{"compound": "α-cristobalite SiO2(101) surface with 4.9 single silanol groups per nm²", "system": "band of the rock of CH3 bonded to N (the highest in wavenumber of 3 such; 3 modes per cell) at the reacting site after the step O-SiMe3* + Sn(NMe2)4 → O-Sn(NMe2)3* + SiMe3(NMe2) (earlier: SiMe3(NMe2) binds at O-H and loses NMe2 as HNMe2), 1.6 nm² cell", "method": "rev-vdW-DF2", "remark": "not checked against measurements; the product may have lower forms", "IR intensity per cell from the dynamic dipole normal to the surface [km/mol]": 4.9}
{"compound": "the aqueous equilibrium [Y(C2H3O2)(H2O)6]²⁺ ⇌ [Y(C2H3O2)(OH)(H2O)5]⁺ + H⁺", "system": "ligand, in any protonation state: acetate", "method": "ωB97M-V/SMD//B3LYP-D4 with no outer waters and a literature proton hydration energy", "remark": "this method missed its lab check; the method's mean absolute error on like measurements is 4.1 log units", "acid dissociation exponent at 25 °C": 7.1, "standard free energy of reaction (ΔG°_r, 25 °C) [kJ mol⁻¹]": 40.4}
{"compound": "amorphous phase of In-Ga-Zn-O with 2:1:2 cation stoichiometry", "system": "Ga atom (bonded to 5 O; 2.74 Å from the defect) at two interstitial H from a split H2 (charge 0; as one H on metal and a hydroxyl; the metals nearest to either H are In at 1.9 Å, Zn at 2.4 Å, Zn at 2.4 Å, Zn at 2.5 Å and Zn at 2.5 Å)", "method": "r2SCAN meta-GGA", "remark": "such values missed their lab check; a learned potential made the glass", "⁷¹Ga quadrupole coupling constant (C_Q) [MHz]": 11.9, "quadrupolar asymmetry": 0.62}
{"compound": "4H-SiC(0001), with one OH on each top Si atom", "system": "band of the O-H stretch of weakly hydrogen-bonded OH bonded to Mo and Si (2 modes per cell) at the reacting site after the step O-H* + MoO2Cl2 → O-MoO2Cl* + HCl, 1.0 nm² cell", "method": "rev-vdW-DF2", "remark": "an idealized termination; the product may have lower forms", "average interatomic distance in the bonds that stretch [angstrom]": 0.988}